formula	space group	system	theory	volume [A^3/atom]
AuCuSnBi	P3m1	-	r2SCAN	22.2
C<sub>3</sub>Si<sub>2</sub>	R3m	biaxial ε<sub>∥</sub> = +0.5%, (0001) plane	MEAM (force field)	8.9